Computed values

Formula & Symmetry & System & Functional & Remark & Principal ¹¹B hyperfine value (smallest in size) [MHz] & Principal ¹¹B hyperfine value (middle in size) [MHz] & Principal ¹¹B hyperfine value (largest in size) [MHz] & Core-polarization part of the isotropic ¹¹B hyperfine coupling [MHz] \\
\hline
wurtzite GaN & P63mc & B on Ga's site next to In on Ga's site, charge +1, spin 1/2, about C1 symmetry, nucleus: B with 3 N at 1.51 to 1.54 Å, part of the defect, 2.78 Å from the atom with the most spin & HSE06 & in a test radical the isotropic part was over 25% off the all-electron value & -0.75 & -0.77 & 1.27 & 0.85 \\